When trigonal NiHgMgF6 (P-31c) is calculated with r²SCAN+U, the abs(m_spin) on Ni (SOC) is 1.74 Bohr magnetons.
We ran r²SCAN on HfVCr (Imma) and found that its reflectivity at 450 nm is 56 %, its reflectivity at 550 nm is 61 %, its reflectivity at 633 nm is 66 % and its reflectivity at 650 nm is 66 %.